BLYP predicts that the (001) surface of CuIrS2 (space group C2/m) (12.2 Å film) has an ionization potential (IP) of 4.62 eV.
HSE06 predicts that the (010) surface of Mg2Pb2Se3Te (space group P1) (8.3 Å film) has an ionization potential (IP) of 5.21 eV.
HLE16 predicts that the (110) RbSnCl<sub>2</sub>I surface (space group #2) (film thickness 13.8 Å) has an ionization potential (IP) of 7.51 eV.
PBEsol predicts that the (001) CaZnO<sub>2</sub> surface (space group #62) (film thickness 5.3 Å) has an ionization potential (IP) of 5.83 eV.